| compound | space group | system | theory | remark | result |
|---|---|---|---|---|---|
| hexagonal InMnO3 | No. 194 | neutral missing Mn atom, 30-atom simulation cell | hybrid DFT (HSE06) | not the ground state | net μ_spin per cell 17 μB; highest spin moment of any atom 3.168 μB |
| KMgP | P4/nmm | neutral K vacancy, 24-atom cell | DFT (r2SCAN) | doubtful | net μ_spin per cell 0.970 μB |